Simulation summary

r2SCAN+rVV10 predicts that the band of the rock of CH3 bonded to N (mixed with the antisymmetric deformation of CH3 bonded to N; the highest in wavenumber of 3 such; one mode per cell) at the reacting site after the step SiMe3(NMe2) → SiMe3* + NMe2* on adsorbate-free β-Si3N4(0001) surface (1.5 nm² per periodic cell) (remark: not checked against measurements; the product may have lower forms) has an infrared band strength per cell for out-of-plane polarisation of 20 km/mol. DFT-PBEsol gives the band of the O-H stretch of weakly hydrogen-bonded OH bonded to Si (one mode per cell) at the reacting site before the step Y-O-H* + HfCl4 → Y-O-HfCl3* + HCl (earlier: YCp3 binds at O-H and loses Cp as CpH, then H2O replaces the grafted group's Cp with OH, releasing CpH (twice)) on alpha-cristobalite SiO2 (101) surface carrying 4.9 × 10¹⁴ single silanols/cm² (1.6 nm² per periodic cell) (remark: not checked against measurements; one OH had gained or lost an atom beforehand, which the equation doesn't show) an infrared band strength per cell for out-of-plane polarisation of 14 km/mol. DFT-PBEsol gives the band of the O-H stretch of hydrogen-bonded OH bonded to Si (2 modes per cell) at the reacting site after the step O-H* + MoO2Cl2 → O-MoO2Cl* + HCl on Si(111), with one OH on each top Si atom (1.2 nm² cell) (remark: not checked against measurements; an idealized termination; the product may have lower forms; rough, from few k-points) an infrared band strength per cell, summed over the two in-plane axes of 1600 km/mol. rev-vdW-DF2 predicts that the band of the symmetric C-H stretch of CH2 bonded to two C (mixed with the symmetric C-H stretch of CH3 bonded to C; one mode per cell) at the reacting site after the step O-H* + Si(nPr)Cl3 → O-Si(nPr)Cl2* + HCl on hydroxylated monoclinic HfO2(-111), with 2.3 terminal OH and 2.3 bridging OH per nm² (1.3 nm² cell) (remark: not checked against measurements; the product may have lower forms) has an infrared band strength per cell for out-of-plane polarisation of 29 km/mol.